Simulation summary

## wurtzite GaN, gallium interstitial, charge state +1
r2SCAN results
remark: such values missed their lab check, which had only other elements
defect-induced change in the 2p binding energy of one gallium atom 0.0 Å from the center of the defect (initial-state model, relative to the perfect crystal): 1.07 eV
defect-induced change in the 2p binding energy of one gallium atom 2.3 Å from the center of the defect (initial-state model, relative to the perfect crystal): 0.63 eV
Ga 2p binding-energy shift from the defect-free crystal in the initial-state approximation (average of 2 atoms 2.4 Å from the defect center): 0.90 eV
Ga 2p binding-energy shift from the defect-free crystal in the initial-state approximation (average of 2 atoms 2.6 Å from the defect center): 0.68 eV
defect-induced change in the 2p binding energy of one gallium atom 2.7 Å from the center of the defect (initial-state model, relative to the perfect crystal): 0.81 eV
defect-induced change in the 2p binding energy of one gallium atom 3.5 Å from the center of the defect (initial-state model, relative to the perfect crystal): 0.27 eV

## monoclinic Ga₂O₃, carbon-on-oxygen substitution, charge state -2, at the O site coordinated by 4 Ga at 1.87–2.07 Å
r2SCAN results
remark: such values missed their lab check, which had only other elements
Ga 2p binding energy shift from the defect-free crystal in the initial-state approximation, for one atom 1.9 Å from the defect centre (lower value of 2 site types at this distance): -1.42 eV
Ga 2p BE shift vs. defect-free bulk in the initial-state approximation (single atom 1.9 Å from the defect centre, higher-valued of 2 environments at this distance): -1.24 eV
Ga 2p binding-energy shift from the defect-free crystal in the initial-state approximation (average of 2 atoms 2.0 Å from the defect center): -1.37 eV